DFT results

We ran WC on orthorhombic GeTi$_3$O$_8$ (Immm) and found that its CBM effective mass is 0.76 m₀.